DFT results

crystal; symmetry; system; method; remark; result
TlTm; -; thin film exposing the (110) face, roughly 11 angstroms thick; DFT-PBEsol; -; magnetization M 0.64 μB/atom
P₂RuSc₆; P31m; -; r²SCAN+SOC; -; DOS near EF (about ±0.4 eV) 0.965 states/eV per atom
Fe5Pt4Pd; P4/mmm; (110) surface, 7.6 Å film; HSE03; -; computed band gap 0.00 eV
K2PtCl6-type Br₆K₂Ru; -; point defect S_Br, 1/24 substitution; DFT (LDA); -; "DOS near EF (about ±0.4 eV) 0.555 states/eV per atom; electron spin polarization in an energy window around EF -45.03 %; total spin magnetic moment of the cell 4.996 μB; largest single-site spin moment (m_max) 1.377 μB"
WNi3; P63/mmc; (10-10) surface, 8.7 Å film; EAM (force field); -; E_surf 1.66 J m-2
Au₄CaNb₁₁; Immm; near pair; r²SCAN+SOC; doubtful: it includes the strain energy of another functional's geometry; energy change ΔE on forming the pair from isolated defects -0.435 eV
C₃Si₅Sn₂; Cm; -; DFT-r2SCAN; -; mean C–neighbor distance (4 nearest neighbors) 2.084 angstrom
(10-10)-oriented Al₃Ge₂Mg₃Zn surface; P-62m; 11.7 Å thick film; r²SCAN+rVV10; -; E_surf 0.92 J m-2
(010)-oriented AgCa₆Pt₅ surface; Cmmm; 14.6 Å thick film; PET-OMat-S (machine-learned potential); -; E_surf 0.70 J m-2
ordered K₀.₅Na₀.₅TlBr₂; P2/m; point defect Cd_Tl (site 1 of 2), 1/8 substitution; DFT-HSE06; -; "computed largest Eg near the Fermi energy 1.468 eV; computed energy separation between the highest filled and lowest empty states 1.259 eV; total spin magnetic moment of the cell 1 μB; largest single-site spin moment (m_max) 0.340 μB"
Cd8La2LiZn; Pmm2; -; PET-OMAD-S (machine-learned potential); -; bulk modulus B 53 GPa
(100)-oriented BiCaMg surface; I4/mmm; 4.5 Å thick film; DFT-r2SCAN; -; "mean nearest-neighbor separation 3.085 angstrom; slab thickness between the outermost nuclei 2.201 angstrom; shortest interatomic distance d_min 3.032 angstrom"